Task: estimate the PBE0-D3(BJ)//ωB97X-D3(BJ) result for the gas-phase dissociative electron attachment e⁻ + (SiMe2OMe)2O → (CH3)2SiOSi(CH3)2OCH3 + OCH3⁻ (parent molecule: 1,3-dimethoxytetramethyldisiloxane) (remark: not checked against measurements).
Answer: reaction threshold energy from thermochemistry at 0 K 3.54 eV